Ra3Te2Se (P-3m1, No. 164) was studied in r2SCAN shifted to the HSE06 gap + spin-orbit coupling, where its long-wavelength refractive index equals 2.25, its clamped-ion dielectric permittivity ε(∞) equals 5.07, its refractive index at 589 nm equals 2.43, its long-wavelength birefringence equals 0.007, its birefringence value (Δn) at λ = 589 nm equals 0.007 and its optical absorption edge at 1 μm⁻¹ (direct transitions only) equals 2.53 eV.